First-principles data

crystal, symmetry, functional, computed band gap [eV]
Cs4CrOsP4, C2/m, r²SCAN+rVV10, 0.00
Be2Ti2O5, C2/m, PBE, 0.00